Calculated properties

Crystal & Space group & Method & Permittivity at 633 nm (ε1) & Permittivity at 633 nm (ε2) \\
\hline
NaAuGe & Imm2, No. 44 & r2SCAN & 3.1 & 16 \\
Ra$_2$Yb(BO$_3$)$_2$ & C2/m, No. 12 & r2SCAN & 3.4 & 1.3 \\